Calculated properties

Crystal & System & Functional & Remark & Result \\
\hline
hexamethyldisilazane (HMDS) adsorbed on the bare Cu(100) surface & coverage 0.99 per nm², intact & r2SCAN+rVV10 & - & total Bader charge summed over the adsorbate atoms, net of nuclear charge -0.06 e; work function change upon adsorption -0.52 eV \\
non-crystalline In–Ga–Zn oxide with [In]:[Ga]:[Zn] = 3:1:1 & O atom (bonded to 1 In, 1 Ga and 1 Zn; 3.90 Å from the defect) at interstitial H (charge -1; as a hydroxyl; nearest metals Zn at 2.5 Å, Ga at 2.7 Å, In at 2.7 Å, Zn at 2.7 Å and In at 2.9 Å) & HSE06 on r2SCAN geometries & such values missed their lab check; a learned potential made the glass; it may ionize in a larger cell; metals trap two of the electrons, and in HSE06 such forms are almost never as stable as charge +1 & NQCC C_Q for ¹⁷O 4.76 MHz \\